Calculated properties

Within PET-MAD-S 1.6 (machine-learned potential), GaB4P5 (Cm) (+2.4% shear strain between [001] and [010]) is found to have an energy relative to the unstrained cell of 2.557 meV/atom and a shear stress of 2.650 GPa.